4H-carborundum, substitutional chlorine impurity at the carbon site neighboring a substitutional aluminum impurity at the silicon site, 4H polytype, charge -1, spin 1/2, on the hexagonal site of C and the quasi-cubic site of Si, about C1 symmetry, nucleus: C with 4 Si at 1.83 to 1.90 Å, 1.83 Å from the atom with the most spin
functional: HSE06 hybrid DFT
isotropic ¹³C hyperfine coupling a: 26.5 MHz
axial ¹³C hyperfine coupling b (A∥ = a + 2b): 2.23 MHz
net spin on the atom (in its Voronoi cell): 0.033 electrons
net s spin on the atom (in its PAW sphere): 0.004 electrons
net p spin on the atom (in its PAW sphere): 0.006 electrons